DFT results

BiGaO3 [Pcca], (001) surface by DFT (r2SCAN) -> surface energy γ 0.66 J/m²
Ti3GeO8 [P2/m], (20-1) surface by DFT (r2SCAN) -> surface energy γ 0.83 J/m²